First-principles data

Y2Pd6Sb3 [P-62m] by r2SCAN => total DOS at the Fermi energy calculated with SOC 0.41 per eV per atom
monoclinic Ca₂Pt₂Al [C2/c] by r2SCAN => total DOS at the Fermi energy calculated with SOC 0.28 per eV per atom, atomisation energy per atom including spin-orbit effects 4.67 eV atom⁻¹